Simulation summary

| crystal | space group | theory | basal spacing of the crystal [Å] | distance of closest approach between atoms of different layers [Å] |
|---|---|---|---|---|
| Ba2IrIn | Cm | r2SCAN+rVV10 | 8.43 | 4.82 |
| Nd1 Te3 | Cmcm, No. 63 | r2SCAN+rVV10 | 13.13 | 4.33 |
| Cl8 Ga2 In1 U1 | P2/m, No. 10 | r2SCAN+rVV10 | 4.82 | 3.25 |
| C₂H₃AgN₆O₂ | P2₁/c, No. 14 | r2SCAN+rVV10 | 10.40 | 2.41 |
| Dy2S2IBr | Pmm2 | r2SCAN+rVV10 | 8.57 | 4.02 |
| C₁₂H₁₀MgO₅S | C2/c, No. 15 | r2SCAN+rVV10 | 9.28 | 1.72 |
| AgNb2Se2S4 | C2/m | r2SCAN+rVV10 | 5.98 | 3.49 |
| C20H20CoN2O8 | P-1 | r2SCAN+rVV10 | 4.21 | 1.96 |
| Er1 N3 O9 | P2₁/c, No. 14 | r2SCAN+rVV10 | 10.82 | 2.88 |
| Ba4 Cu1 Pt1 | P2/m, No. 10 | r2SCAN+rVV10 | 7.29 | 4.60 |
| Al1 Ba2 | I4/mmm, No. 139 | r2SCAN+rVV10 | 7.56 | 4.80 |
| Ag2 Cl6 Hg1 Mn1 | R3, No. 146 | r2SCAN+U+rVV10 | 5.67 | 3.20 |
| At3 Sr1 | P2₁/m, No. 11 | r2SCAN+rVV10 | 10.95 | 4.40 |
| Ir1 Ni2 Te6 | C2/m, No. 12 | r2SCAN+rVV10 | 5.32 | 3.36 |
| ordered Ta₀.₅Nb₀.₅Se₂ | C2/m, No. 12 | r2SCAN+rVV10 | 6.29 | 3.61 |
| Bi1 Te3 Zr4 | Pmmn, No. 59 | r2SCAN+rVV10 | 7.15 | 3.84 |